{"compound": "silicon-I", "system": "Au_Si-Se_Si pair, charge +2, spin 1/2, about Cs symmetry, nucleus: Au with 3 Si at 2.41 to 2.43 Å and 1 Se at 2.71 Å, part of the defect, 2.41 Å from the atom with the most spin", "method": "DD-PBE0 on HSE06 geometries", "remark": "transition-metal guests' couplings missed their lab check", "¹⁹⁷Au Fermi contact term a_iso [MHz]": -31.8, "¹⁹⁷Au anisotropic hyperfine coupling b (A∥ = a + 2b) [MHz]": 17.0}